We ran r²SCAN on MnThSi2 (space group Cmcm) and found that its shear modulus of elasticity is 73 GPa and its Young's modulus E is 177 GPa.